[HSE06 hybrid DFT] SrAu3Al2 (P6/mmm) (remark: doubtful): mean density of states in a window of roughly ±0.2 eV centred on EF = 0.398 states/eV per atom
[AM05] Ta3Sn (Pm-3n): mean density of states in a window of roughly ±0.2 eV centred on EF = 1.184 states/eV per atom
[optPBE-vdW] In (I4/mmm): mean density of states in a window of roughly ±0.2 eV centred on EF = 0.474 states/eV per atom, mean carrier speed at the Fermi energy = 13.67 10⁵ m/s
[DFT-LDA] YCu2AlGa (I4mm), at 20 GPa: mean density of states in a window of roughly ±0.2 eV centred on EF = 0.492 states/eV per atom